DFT (r2SCAN) predicts that YLuCo2C2 in Fmmm has a volume of 14.7 Å3/atom.

PET-MAD-S 1.6+D3(BJ) (machine-learned potential) gives KBeP in P-6m2 a lowest zone-centre optic mode frequency (negative when imaginary) of 130.9 cm-1, an average κL at room temperature of 18.53 W m⁻¹ K⁻¹, a 300 K lattice thermal conductivity (LTC) transverse to the c axis of 24.44 W m⁻¹ K⁻¹, a c-axis lattice thermal conductivity at room temperature of 6.719 W m⁻¹ K⁻¹ and an average lattice thermal conductivity of the isotopically pure crystal at room temperature of 18.92 W m⁻¹ K⁻¹.

PBEsol+DMFT gives ScNi5 in F-43m a computed VBM–CBM gap of 0.00 eV.

HISS predicts that Sn2Ge5Si in P3m1 (-3% uniaxial strain along [0001]) has an E_strained − E_unstrained of 11.65 meV/atom and a uniaxial stress (tension positive) of -5.275 GPa.